## amorphous In-Ga oxide (In:Ga = 3:1), O atom (bonded to 2 In and 2 Ga; 3.39 Å from the defect) at an O vacancy holding one H (charge +1; as H on metal; the missing O was bonded to 1 In and 2 Ga; nearest metals Ga at 2.1 Å, In at 2.3 Å, Ga at 2.7 Å, Ga at 3.3 Å and In at 3.5 Å)
r²SCAN results
remark: not checked against measurements; a learned potential made the glass; without the cell's charged background, about 0.2 eV higher per unit of positive charge; with the core hole its sign may differ
initial-state O 1s core-level binding energy shift relative to the O average in the defect-free film: 0.81 eV
change in the atom's initial-state O 1s binding energy on introducing the defect: 0.15 eV

## [Fe(C₃H₁₁N₂)(OH)(H₂O)₄]³⁺(aq), octahedral, sextet, ligand bound by 1 amine N, protonated at amine N; ligand, in any protonation state: 1,3-diaminopropane
ωB97M-V/SMD//B3LYP-D4 with no outer waters results
HOMO energy: -10.639 eV
orbital energy of the possibly diffuse LUMO: -1.377 eV
continuum-model energy of solvation: -1758.3 kJ/mol
dipole moment in the center-of-mass frame: 20.08 D

## GeS₂ in non-crystalline form, reaction Ge-S + HF → Ge-F + H-S of one molecule with one Ge-S bond, for one 2.35 Å Ge–S bond chosen for its low-energy transition state, attacked Ge coordinated by 2 S, leaving S by 2 Ge, Ge–S–Ge angle 83°
r2SCAN+rVV10 results
remark: barely checked against measurements; a learned potential made the glass; probably about 0.2 eV too low, to judge by coupled cluster on molecules; the attacked bond doesn't fully break
ΔE‡ (relative to the separated gas molecule and glass): 0.01 eV
activation energy relative to the molecule's lowest-energy state next to the bond: 0.31 eV

## hydroxylated monoclinic HfO2(-111), with 2.3 terminal OH and 2.3 bridging OH per nm², surface O atom (bonded to Hf, and to Hf of the adsorbate; accepting an H bond from O; 0.1 Å above the adsorbate-free surface's top heavy atom) beside the adsorbed product of the step O-H* + Hf(MeCp)2Me(OMe) → O-Hf(MeCp)2(OMe)* + CH4, coverage 0.76 per nm²
r2SCAN ΔSCF on r2SCAN+rVV10 geometries results
remark: its lab check passed, but had no case like this; the product may have lower forms
O 1s BE (vs. E_vac of the adsorbate-free surface, one-point calibration to experiment): 534.77 eV
O 1s CLS relative to the substrate component: -0.44 eV
O 1s CLS in the initial-state approximation, relative to the substrate peak: -0.38 eV
final-state relaxation term in BE(O 1s) − BE(substrate O 1s): -0.06 eV

## an O vacancy in amorphous InGaZnO4 of low density (5.53 g/cm³)
r2SCAN + transition-state theory results
remark: a learned potential made the glass; not checked against measurements
std. dev. over samples of the defect's diffusion activation energy, q = +2, 100–400 °C: 0.20 eV

## gaseous SbCl3(OH2), name: aquatrichloroantimony
binary-encounter-Bethe (BEB) theory on Hartree-Fock orbitals with an ωB97M-V threshold results
remark: not checked against measurements
peak value of the total electron ionisation cross-section Q_ion: 15.2 Å²
electron energy E_max at peak ionization cross section: 71 eV

## SO₂ on clean RuAl(110), molecular adsorption, coverage 1.00 nm⁻²
r2SCAN+rVV10 results
surface deformation energy: 0.28 eV
E(adsorbate in adsorbed geometry) − E(relaxed free adsorbate): 0.53 eV
interaction energy between the deformed adsorbate and the deformed surface: -3.40 eV
nonlocal dispersion contribution to the adsorption energy: -0.27 eV
zero-point energy change upon adsorption (ΔZPE): 0.05 eV
highest normal-mode wavenumber of the adsorbate in the harmonic approximation: 1207 1/cm

## 6-atom Au cluster on the bare, p(2×2)-reconstructed Si(100) surface with buckled dimers, lowest total energy among the structures sampled, no cluster-surface reaction
rev-vdW-DF2 results
remark: the same calculation in r2SCAN+rVV10 missed its lab check; a larger cell may hold a lower, longer shape; rests on an intact structure that is metastable against reacting with the surface
ΔE per atom relative to bulk metal: -0.09 eV
binding energy per atom relative to free atoms (positive = bound): 3.46 eV
fragmentation energy, N → 4 + 2 atoms, both fragments adsorbed: 0.57 eV
fragmentation energy, N → 3 + 3 atoms, both fragments adsorbed: 0.90 eV

## a-In–Ga–Zn–O with cation ratio In:Ga:Zn = 4:1:1, In atom (neighbours O at 2.15, 2.15, 2.20 and 2.48 Å; nearest metal Zn at 2.93 Å; 3.68 Å from the defect) with the most spin in its sphere at an O vacancy holding one H (charge 0; as H on metal; the missing O was bonded to 3 In and 1 Zn; nearest metals Zn at 1.6 Å, In at 2.1 Å, In at 2.2 Å, In at 3.6 Å and In at 3.6 Å)
HSE06 on r2SCAN geometries results
remark: not checked against measurements; a learned potential made the glass; this method's Ga and In couplings were 30 to 70% too small in two measured radicals; the isotropic part lacks core polarization; this form is never the stable one in HSE06
¹¹⁵In Fermi contact hyperfine coupling: 4863 MHz
smallest-magnitude principal value of the ¹¹⁵In hyperfine tensor: 4766 MHz
¹¹⁵In hyperfine interaction along the principal axis of second-strongest coupling: 4769 MHz
principal ¹¹⁵In hyperfine coupling constant of greatest magnitude: 5055 MHz

## a-In–Ga–Zn–O with cation ratio In:Ga:Zn = 3:1:1, Ga atom (bonded to 4 O at 1.81 to 1.87 Å) (the lower in coupling of 2 such), melt-quench model no. 3, without defects
HSE06 on r2SCAN geometries results
remark: such values missed their lab check; a learned potential made the glass
C_Q (e²qQ/h) of ⁷¹Ga: -12.2 MHz

## V_O + 2 H near the amorphous SiO₂/amorphous InGaZnO₄ interface, model 2, 5.7 angstroms inside the SiO₂ (amorphous) from interface 2
HISS results
remark: one site in one model; the passivant doesn't stay bonded at the defect; includes a wider rearrangement of the stack; an unsure charge correction; not checked against measurements
passivation reaction energy at the midgap Fermi level of amorphous InGaZnO₄, chemical potential set by H₂ molecules (negative if exothermic): -3.24 eV

## aqueous cleavage of the Si-O bond of Si(OSi(OH)3)F2-OSi(OH)3 (a cluster model of SiO2) by HF with H3O⁺, 3 additional explicit water molecules, 1 M preassociated etchant, associative pathway
ωB97M-V/C-PCM//B3LYP-D4 results
remark: this method missed its lab check
Gibbs free energy barrier at 25 °C (largest rise from the reactants or any preceding minimum): 53.8 kJ/mol
per-bond log10 TST rate (rate in s⁻¹) for 1 M preassociated etchant at T = 25 °C: 3.4

## gaseous SiBrCl3
PBE0-D3(BJ) results
silicon-chlorine bond length: 2.02 Å
silicon-bromine bond length: 2.18 Å

## hexagonal NV in P6̄m2, Al solute, rich limits from the elemental reference phases or the onset of spontaneous vacancy formation, neglecting secondary compound phases
PBEsol on r2SCAN geometries results
remark: the same calculation in r2SCAN missed its lab check; a structure wasn't relaxed in its final electronic state; this route is in doubt
equilibrium activation energy Q for diffusion via V vacancies in the V-rich limit, measured from its lowest-energy site: 7.01 eV
equilibrium activation energy for diffusion by the N vacancy mechanism, relative to its most stable site (V-rich limit): 7.86 eV
equilibrium activation energy for diffusion by the V vacancy mechanism, relative to its most stable site (N-rich limit): 4.25 eV
Q (V_N mechanism, equilibrium, N-rich, from the most stable site): 16.13 eV

## amorphous Ta₂O₅ surface with an OH density of 4.7 nm⁻², reaction C5H7O2* + H* → Hacac at a full inhibitor layer of acetylacetone (enol) (bound by Hacac + OH* → C5H7O2* + H2O; 3.1 per nm²), 1.27 nm² periodic slab model
ωB97M-V//r2SCAN+rVV10 results
remark: r2SCAN+rVV10 missed its lab check on layers' densities and losses; one patch of a glass that a learned potential made; other bonds change too; the gaseous product is hardly bound there; the slab has a lower form
ΔE_rxn to the adsorbed products: 1.31 eV

## single cobalt adatom on suspended monolayer HfSe₂ (1T polytype) without defects, in its adsorbed configuration
r2SCAN+rVV10 results
electrons lost by Co according to Bader charge analysis: 0.40 e
shortest cobalt–selenium distance: 2.32 Å
shortest cobalt–hafnium distance: 2.88 Å